Computed values

AuGaTe3(001) surface [P-1], 12.5 Å thin film; PBEsol (remark: doubtful); E_vac − E_F 4.94 eV
Pt2Ni3Al5(110) surface [P2/m], 5.4 Å thin film; r²SCAN; E_vac − E_F 4.41 eV
Pt5Cu(110) surface [C2/m], 5.3 Å thin film; HSE06; E_vac − E_F 5.60 eV
La6SbTe3S2(010) surface [C2/m], 13.0 Å thin film; r2SCAN+SOC; E_vac − E_F 2.34 eV
MgFe4Rh5(110) surface [P4/mmm], 6.3 Å thin film; HSE03; E_vac − E_F 4.46 eV
SnGe4C(100) surface [I-4m2], slab thickness 7.6 Å, H-passivated; rMS-RPBEl; E_vac − E_F 3.94 eV
Cu2CrSe4, Bi substitutional on Cu (Bi_Cu) in a sheet, 1 in every 8 substituted; r²SCAN; E_vac − E_F 5.28 eV
ScVSb(001) surface [Pnma], 12.6 Å thin film; PBEsol; E_vac − E_F 3.83 eV
ZnAl(110) surface [P4/mmm], 9.9 Å thin film; HSE06 (remark: doubtful); E_vac − E_F 4.47 eV
Ru2CuAl3 [P4/mmm], (101) surface, 11.4 Å film; HSE06; E_vac − E_F 3.86 eV
La3RhPt2In3(10-10) surface [P-62m], 13.3 Å thin film; r²SCAN; E_vac − E_F 3.00 eV
Nb2Rh3Zn(110) surface [P4/mmm], 6.1 Å thin film; HSE06; E_vac − E_F 4.53 eV